DFT results

* Al2InN4Y (space group Pmmm, No. 47): DFT-PBEsol calculated lowest direct bandgap 1.206 eV
* mercurous bromide (HgBr) (space group I4/mmm, No. 139), on the lattice of HgI: r2SCAN+D4 calculated lowest direct bandgap 3.022 eV
* AsNa3Se3 (space group P213, No. 198), +1.2% biaxial strain in the (001) plane: DFT (LDA) calculated lowest direct bandgap 1.944 eV
* GST124 (GeSb2Te4), 2D form, -1% uniaxial strain along a shortest lattice vector: PBEsol+SOC calculated lowest direct bandgap 0.604 eV
* wurtzite ZnO (space group P63mc), -1.6% uniaxial strain along [1-100]: HSE06@PBE calculated lowest direct bandgap 2.438 eV; vs experimental value: unstrained ZnO (hexagonal, P63mc): band gap 3.3 eV
* GaN6Sc4Y (space group Cm, No. 8), on the lattice of YSc4InN6: HSE03 calculated lowest direct bandgap 1.436 eV
* HfO3Sn (space group R-3, No. 148), +3% biaxial strain in the (0001) plane: hybrid DFT (HSE06) calculated lowest direct bandgap 4.211 eV
* AlGa3In2P6 (space group Cm, No. 8), +3% uniaxial strain along [010], other dimensions held: SCAN calculated lowest direct bandgap 1.378 eV